When GaVC2 (P3m1) (+2.4% isotropic strain within the (0001) plane) is calculated with DFT (PBEsol), the lattice parameter a is 3.475 Å, the c is 9.162 Å, the mass density is 5.015 g/cc, the mean nearest-neighbour distance is 1.972 Å, the shortest center-to-vertex distance in the Ga coordination polyhedron is 2.020 Å and the maximum first-shell bond length around gallium is 2.144 Å.
We ran DFT (PBE) on ordered PbHf0.5Zr0.5O3 (P4/mmm) (in the Pb2HfTiO6 lattice) (remark: doubtful) and found that its orientationally averaged effective hole mass (harmonic average) is 0.444 m_e.
When ordered SnS0.25Se0.25Te0.5 (P2/m) (-3% isotropic strain within the (001) plane) is calculated with DFT (PBE), the calculated band gap is 0.00 eV.
We ran MACE-MPA-0 (machine-learned potential) on ordered EuGa0.5Al1.5 (R-3m) and found that its volume per atom is 21.8 Å³/atom.
We ran RPBE on cubic barium zirconate (ε_[111] = +1%, uniaxial) and found that its energy relative to the unstrained structure is 0.992 meV per atom and its tension-positive uniaxial stress is 2.063 GPa.
In experiments on unstrained ZnTe (cubic, F-43m), the band gap is 2.25 eV (300 K). We ran PBE0@PBE on ZnTe (F-43m) (-1% biaxial strain in the (110) plane) and found that its calculated smallest direct gap is 2.625 eV.
We ran r2SCAN+D3(BJ) on AlB7As8 (Fmm2) (remark: doubtful) and found that its orientationally averaged effective hole mass (harmonic average) is 0.439 m_e.
When ordered LiTa0.5Nb0.5O3 (R-3) (ε_[0001] = -1.2%, uniaxial) is calculated with DFT-LDA, the orientationally averaged effective hole mass (harmonic average) is 1.640 m_e.
We ran DFT-LDA on ordered Cd0.75Hg0.25Se0.5Te0.5 (Pmm2) (biaxially strained by -3% in the (001) plane, cell otherwise fixed) and found that its mean nearest-neighbour distance is 2.629 Å, its shortest center-to-vertex distance in the Te coordination polyhedron is 2.709 Å and its maximum first-shell bond length around tellurium is 2.720 Å.
When Al3PN4 (P3m1) is calculated with PET-MAD-S 1.6 (machine-learned potential), the min. optical phonon freq. at Γ (imag. as negative) is -363.4 1/cm.
When cubic perovskite lithium barium fluoride (shear strain of +3% between the [110] and [001] directions) is calculated with DFT (PBEsol), the mean nearest-neighbour distance is 2.135 Å, the shortest center-to-vertex distance in the F coordination polyhedron is 1.978 Å and the maximum first-shell bond length around fluorine is 1.978 Å.
When BaSnO2Se (P4/mmm) is calculated with r2SCAN+D3(BJ), the density of states at the Fermi level is 0.117 states/eV per atom.